Calculated properties

AuSrO2 in C2/m
functional: r²SCAN
formation energy per atom: -1.69 eV/atom